Simulation summary

[DD-r2SCAN] aluminum nitride, Ga_Al-v_N pair, ground-state structure at each charge state q (remark: not checked against measurements): P_min (q = 0), lowest principal value of the elastic dipole tensor P_ij (P > 0 for expansion) = -2.0 eV, intermediate principal elastic dipole component, charge 0 (sign convention: positive = expansive) = -0.5 eV, largest principal value of the elastic dipole tensor in charge state 0 (positive for lattice expansion) = 6.0 eV
[DD-r2SCAN] 3C-SiC [F-43m], O on C's site next to P on Si's site, in its lowest form at each charge (remark: not checked against measurements): P_min (q = +1, E_F at VBM), lowest principal value of the elastic dipole tensor P_ij (P > 0 for expansion) = -9.0 eV, second-largest principal value of the elastic dipole tensor P_ij at q = +1 with the Fermi level at the valence band edge (positive sign for expansion) = -9.0 eV, elastic dipole tensor, max. principal value (q = +1, E_F at VBM, > 0 for expansion) = 19.8 eV
[DD-r2SCAN] monoclinic hafnium oxide [P21/c, monoclinic], Al_Hf, ground-state structure at each charge state q (remark: not checked against measurements): P_min (q = -1, E_F at VBM), lowest principal value of the elastic dipole tensor P_ij (P > 0 for expansion) = -15.7 eV, second-largest principal value of the elastic dipole tensor P_ij at q = -1 with the Fermi level at the valence band edge (positive sign for expansion) = -4.4 eV, elastic dipole tensor, max. principal value (q = -1, E_F at VBM, > 0 for expansion) = -0.5 eV
[DFT-r2SCAN] silicon, Al_Si-In_Si pair, ground-state structure at each charge state q: P_min (q = 0), lowest principal value of the elastic dipole tensor P_ij (P > 0 for expansion) = 0.5 eV, intermediate principal elastic dipole component, charge 0 (sign convention: positive = expansive) = 15.2 eV, largest principal value of the elastic dipole tensor in charge state 0 (positive for lattice expansion) = 15.2 eV
[DD-r2SCAN] α-alumina [R-3c, rhombohedral], Si_Al-v_Al pair, ground-state structure at each charge state q (remark: the supercell may bias an open shell's anisotropy; not checked against measurements): P_min (q = -1, E_F at VBM), lowest principal value of the elastic dipole tensor P_ij (P > 0 for expansion) = -2.8 eV, second-largest principal value of the elastic dipole tensor P_ij at q = -1 with the Fermi level at the valence band edge (positive sign for expansion) = -0.5 eV, elastic dipole tensor, max. principal value (q = -1, E_F at VBM, > 0 for expansion) = 2.5 eV
[DFT-r2SCAN] monoclinic zirconia [P21/c, monoclinic], Ge_Zr, ground-state structure at each charge state q (remark: not checked against measurements): P_min (q = 0), lowest principal value of the elastic dipole tensor P_ij (P > 0 for expansion) = -15.3 eV, intermediate principal elastic dipole component, charge 0 (sign convention: positive = expansive) = -4.3 eV, largest principal value of the elastic dipole tensor in charge state 0 (positive for lattice expansion) = 1.9 eV